Calculated properties

formula & symmetry & functional & result \\
\hline
BiNbS2 & P63/mmc & DFT (PBEsol) & charge-current spin polarization P$_{j}$ (majority spin positive) 0.0 % \\
Ni3P & R3 & DFT (PBEsol) & charge-current spin polarization P$_{j}$ (majority spin positive) 0.0 % \\
rhombohedral Th$_{3}$Pd$_{4}$ & R$\bar{3}$, No. 148 & DFT (r2SCAN) & charge-current spin polarization P$_{j}$ (majority spin positive) 0.0 %; smallest principal plasma frequency 2.28 eV; plasma frequency maximized over polarization directions 3.07 eV; bulk resistivity times mean free path, ρ$_{0λ}$ 23.4 10⁻¹⁶ Ω m²; ρλ along the best axis 17.7 10⁻¹⁶ Ω m²; ρ$_{0λ}$ along the worst transport axis 27.9 10⁻¹⁶ Ω m² \\
rhombohedral BaHf$_{4}$S$_{8}$ & R$\bar{3}$m, No. 166 & DFT (r2SCAN) & charge-current spin polarization P$_{j}$ (majority spin positive) 0.0 %; smallest principal plasma frequency 0.70 eV; plasma frequency maximized over polarization directions 3.42 eV; bulk resistivity times mean free path, ρ$_{0λ}$ 31.3 10⁻¹⁶ Ω m²; ρλ along the best axis 21.4 10⁻¹⁶ Ω m²; ρ$_{0λ}$ along the worst transport axis 428.3 10⁻¹⁶ Ω m² \\
Ta$_{3}$AlC$_{2}$ MAX phase & - & DFT (r2SCAN) & charge-current spin polarization P$_{j}$ (majority spin positive) 0.0 %; smallest principal plasma frequency 1.57 eV; plasma frequency maximized over polarization directions 1.83 eV; bulk resistivity times mean free path, ρ$_{0λ}$ 79.8 10⁻¹⁶ Ω m²; ρλ along the best axis 74.2 10⁻¹⁶ Ω m²; ρ$_{0λ}$ along the worst transport axis 93.8 10⁻¹⁶ Ω m² \\
V-phase Sc$_{2}$AlSi$_{2}$ & - & DFT (r2SCAN) & charge-current spin polarization P$_{j}$ (majority spin positive) 0.0 %; smallest principal plasma frequency 3.28 eV; plasma frequency maximized over polarization directions 3.39 eV; bulk resistivity times mean free path, ρ$_{0λ}$ 22.4 10⁻¹⁶ Ω m²; ρλ along the best axis 20.7 10⁻¹⁶ Ω m²; ρ$_{0λ}$ along the worst transport axis 23.4 10⁻¹⁶ Ω m² \\
orthorhombic Y$_{5}$In$_{2}$As & Amm2, No. 38 & DFT (r2SCAN) & charge-current spin polarization P$_{j}$ (majority spin positive) 0.0 %; smallest principal plasma frequency 0.82 eV; plasma frequency maximized over polarization directions 1.11 eV; bulk resistivity times mean free path, ρ$_{0λ}$ 77.0 10⁻¹⁶ Ω m²; ρλ along the best axis 65.1 10⁻¹⁶ Ω m²; ρ$_{0λ}$ along the worst transport axis 104.8 10⁻¹⁶ Ω m² \\
tetragonal NbNi$_{2}$Si$_{2}$ & I4/mmm, No. 139 & DFT (PBE) & charge-current spin polarization P$_{j}$ (majority spin positive) 0.0 % \\
orthorhombic Sr$_{4}$AlGe$_{3}$ & Pmm2, No. 25 & DFT (r2SCAN) & charge-current spin polarization P$_{j}$ (majority spin positive) 0.0 % \\
orthorhombic Ta$_{3}$WBC$_{3}$ & Cmcm, No. 63 & r2SCAN+rVV10 & charge-current spin polarization P$_{j}$ (majority spin positive) 0.0 %; square root of the Fermi-surface average of v_F² 7.84 10⁵ m/s; smallest principal plasma frequency 2.27 eV; bulk resistivity times mean free path, ρ$_{0λ}$ 12.9 10⁻¹⁶ Ω m²; ρλ along the best axis 9.1 10⁻¹⁶ Ω m²; ρ$_{0λ}$ along the worst transport axis 56.8 10⁻¹⁶ Ω m² \\
hexagonal Hf$_{2}$GeP & P6$_{3}$/mmc, No. 194 & DFT (r2SCAN) & charge-current spin polarization P$_{j}$ (majority spin positive) 0.0 % \\
orthorhombic CaCu & Cmcm, No. 63 & DFT (r2SCAN) & charge-current spin polarization P$_{j}$ (majority spin positive) 0.0 % \\
orthorhombic CaPtCd$_{2}$ & Pnma, No. 62 & DFT (r2SCAN) & charge-current spin polarization P$_{j}$ (majority spin positive) 0.0 %; smallest principal plasma frequency 3.57 eV; plasma frequency maximized over polarization directions 4.34 eV; bulk resistivity times mean free path, ρ$_{0λ}$ 18.6 10⁻¹⁶ Ω m²; ρλ along the best axis 15.3 10⁻¹⁶ Ω m²; ρ$_{0λ}$ along the worst transport axis 20.9 10⁻¹⁶ Ω m² \\
Sc5Ge3 & P63/mcm & DFT (r2SCAN) & charge-current spin polarization P$_{j}$ (majority spin positive) 0.0 %; smallest principal plasma frequency 1.66 eV; plasma frequency maximized over polarization directions 1.74 eV; bulk resistivity times mean free path, ρ$_{0λ}$ 36.0 10⁻¹⁶ Ω m²; ρλ along the best axis 29.3 10⁻¹⁶ Ω m²; ρ$_{0λ}$ along the worst transport axis 40.6 10⁻¹⁶ Ω m² \\
K2Au3In & Pmma & DFT (r2SCAN) & charge-current spin polarization P$_{j}$ (majority spin positive) 0.0 %; smallest principal plasma frequency 2.21 eV; plasma frequency maximized over polarization directions 2.31 eV; bulk resistivity times mean free path, ρ$_{0λ}$ 70.6 10⁻¹⁶ Ω m²; ρλ along the best axis 65.1 10⁻¹⁶ Ω m²; ρ$_{0λ}$ along the worst transport axis 82.0 10⁻¹⁶ Ω m² \\
hexagonal LaIr$_{3}$B$_{2}$ & P6/mmm, No. 191 & r2SCAN+rVV10 & charge-current spin polarization P$_{j}$ (majority spin positive) 0.0 %; square root of the Fermi-surface average of v_F² 5.23 10⁵ m/s; smallest principal plasma frequency 3.47 eV; bulk resistivity times mean free path, ρ$_{0λ}$ 17.6 10⁻¹⁶ Ω m²; ρλ along the best axis 11.7 10⁻¹⁶ Ω m²; ρ$_{0λ}$ along the worst transport axis 23.5 10⁻¹⁶ Ω m² \\